{"compound": "orthorhombic MgNiSnO4", "space_group": "Imma", "method": "r2SCAN+U", "upper limit of the phonon spectrum [cm^-1]": 687, "highest zone-center longitudinal optical phonon frequency [cm^-1]": 687, "first moment of the normalized phonon density of states [cm^-1]": 372, "Debye temperature from the first moment of the phonon density of states [K]": 714, "maximum phonon gap [cm^-1]": 0, "vibrational zero-point energy [meV atom⁻¹]": 69.2}
{"compound": "LiHoP4O12", "space_group": "C2/c", "system": "at 300 K", "method": "r2SCAN meta-GGA", "ω at 50% κ_ph accumulation (100 nm grains) [cm^-1]": 63, "ω at 90% κ_ph accumulation (100 nm grains) [cm^-1]": 343}
{"compound": "cubic TiRuRhAl", "space_group": "F-43m", "system": "at 600 K", "method": "r2SCAN meta-GGA", "lattice thermal conductivity κ_L [W m-1 K-1]": 16, "lattice contribution to thermal conductivity in the isotopically pure limit [W m-1 K-1]": 18, "polycrystalline lattice thermal conductivity (100 nm grain size) [W m-1 K-1]": 12, "phonon thermal diffusivity [mm²/s]": 5.7, "C_V [MJ/(m³ K)]": 2.91, "C_v-weighted anharmonic phonon linewidth as % of frequency": 0.66}
{"compound": "orthorhombic K2ReF8", "space_group": "Pnma", "method": "r2SCAN and HSE06", "electronic contribution to the dielectric constant": 2.21, "ionic dielectric constant ε_ion": 3.15, "refr. index": 1.49, "linear birefringence": 0.020, "optical reflectivity at photon energies below E_g": 0.038, "electronic polarizability [Å³ per formula unit]": 10.8}